Calculated properties

* YAg<sub>3</sub> (#139): DFT (r2SCAN) small-sphere absorption in water over the 400–700 nm range 32 μm²/μm³, small-sphere absorption in water over the 700–1350 nm range 6.0 μm²/μm³
* gray arsenic (#166): r2SCAN+rVV10 small-sphere absorption in water over the 400–700 nm range 7.9 μm²/μm³, small-sphere absorption in water over the 700–1350 nm range 3.7 μm²/μm³
* PdPt<sub>7</sub>Bi<sub>2</sub>As<sub>2</sub> (#139): DFT (r2SCAN) small-sphere absorption in water over the 400–700 nm range 15 μm²/μm³, small-sphere absorption in water over the 700–1350 nm range 3.5 μm²/μm³
* SrPd<sub>2</sub>Al<sub>8</sub> (#12): DFT (r2SCAN) small-sphere absorption in water over the 400–700 nm range 12 μm²/μm³, small-sphere absorption in water over the 700–1350 nm range 4.8 μm²/μm³